Calculated properties

ordered SrHf0.5Ti0.5O3 (Pmm2), under biaxial strain of +1.5% in the (001) plane | r2SCAN | mean atomic volume 13 Å³/atom